First-principles data

According to r²SCAN, the Rh$_3$Ga$_5$ (001) surface (P$\bar{1}$) (Ga-terminated, with Rh beneath) has a work function of 4.36 eV.